## pristine (001) facet of m-HfO₂, surface Hf atom (bonded to 5 O, and to Cl of the adsorbate; 1.2 Å below the adsorbate-free surface's top heavy atom; one of 2 alike) beside reacted AlCl3 (split into AlCl2 (on Hf and O) and Cl (on Hf)), surface coverage 0.95 nm⁻²
PBEsol ΔSCF on r²SCAN+rVV10 geometries results
remark: its lab check passed, but had no case like this; the surface is metastable, as it has a lower form; its calibration, in a metal, may not carry over; other products may be lower; less sure for a transition metal in a compound
Hf 4f7/2 core-level binding energy (CLBE, from the surface's pre-adsorption vacuum level, aligned to one measured peak): 21.86 eV